First-principles data

corundum (alumina), interstitial tungsten, total magnetization (μB): 1 for q = +3, 2 for q = +2, metastable minimum for q = +3; DD-r2SCAN (remark: one charge is never the lowest (negative U); the same atoms are lower as another defect; such values missed their lab check); emission FWHM at 0 K for electron capture in charge state +3 0.78 eV; photoluminescence linewidth at 0 K for recombination of a valence-band hole with the defect in charge state +2 0.77 eV
anatase titanium dioxide in I4_1/amd, titanium-site copper, N↑ − N↓ equivalent to 4 μB at q = +1 and 3 μB at q = 0; HISS (remark: the same atoms are lower as another defect; such values missed their lab check); emission FWHM at 0 K for electron capture in charge state +1 0.50 eV
monoclinic hafnium oxide in P2_1/c, tantalum–hydrogen defect pair (Ta_Hf–H_i), total magnetization (μB): 1 for q = -1, 2 for q = -2, metastable minimum for q = -1; DFT-r2SCAN (remark: the pair isn't bound at some charges; the host also self-traps holes; such values missed their lab check); photoluminescence linewidth at 0 K for recombination of a valence-band hole with the defect in charge state -2 0.48 eV
cubic diamond (carbon), substitutional niobium, N↑ − N↓ equivalent to 1 μB at q = 0 and 2 μB at q = -1; DFT-r2SCAN (remark: such values missed their lab check); emission FWHM at 0 K for electron capture in charge state 0 0.15 eV; photoluminescence linewidth at 0 K for recombination of a valence-band hole with the defect in charge state -1 0.13 eV